Calculated properties

Compound  Symmetry  Case  Theory  Calculated gap between filled and empty levels [eV]
rhombohedral BiAlO3  R3c, #161  substitutional Te on the Al site, 1/8 substitution  r²SCAN  0.567
Sr8Bi4OF2  I4/mmm, #139  substitutional Ge on the Bi site (14-fold site), 1/8 substitution  HSE  0.000